Computed values

HISS gives interstitial H in amorphous InGaZnO4 of low density (5.53 g/cm³) (remark: a learned potential made the glass; not checked against measurements; in r2SCAN it would probably ionise first at some sites) a standard deviation over sites of the lowest single-hop barrier (charge -1, H moves among the metals) of 0.40 eV.